{"formula": "O substituting for N near the interface of Al2O3 on Al0.25Ga0.75N(0001)", "case": "Al2O3/Al0.25Ga0.75N interface 1, gallium-polar (0001) orientation of the Al0.25Ga0.75N, 3.6 Å into the Al0.25Ga0.75N", "xc": "HSE06", "remark": "one site in one model; one charge is only metastable; this method missed its lab check", "thermodynamic charge transition level ε(+1/0) referenced to the Al0.25Ga0.75N valence band maximum [eV]": 4.00, "thermodynamic charge transition level ε(+1/-1) referenced to the Al0.25Ga0.75N valence band maximum [eV]": 3.76}
{"formula": "an Al vacancy near the interface of SiO2 on the polar faces of Al0.25Ga0.75N", "case": "5.9 Å into the Al0.25Ga0.75N from interface 1, the metal face, (0001), of Al0.25Ga0.75N against SiO2, at a site bonded to 4 N", "xc": "HSE06", "remark": "one site in one model; the defect moves or rebonds away from this site; not converged with the cell's size; an unsure charge correction; a broken-symmetry spin state; this method missed its lab check", "thermodynamic charge transition level ε(+3/0) referenced to the Al0.25Ga0.75N valence band maximum [eV]": 0.97, "(+3/0) charge transition level below the CBM of Al0.25Ga0.75N [eV]": 2.75, "trap energy ET − EV for the +3/0 transition, with respect to the a-SiO2 valence band [eV]": 1.86, "EC − Et (+3/0, a-SiO2) [eV]": 5.61}
{"formula": "near-interface V_Ga for Si3N4 on polar-face Al0.25Ga0.75N", "case": "in Al0.25Ga0.75N, 3.9 Å from interface 2 (Al0.25Ga0.75N (000-1), N face, against Si3N4), 4 N neighbours", "xc": "r2SCAN", "remark": "one site in one model; the defect moves or rebonds away from this site; the same calculation in HSE06 missed its lab check", "thermodynamic charge transition level ε(+3/+1) referenced to the Al0.25Ga0.75N valence band maximum [eV]": 0.16}